Calculated properties

PBEsol run on Na2MnTeO6 [No. 146], point defect Se_O (3-fold site), 1 in 24 finished: total magnetization of the cell = 12 μ_B, largest atomic spin magnetic moment = 2.504 μ_B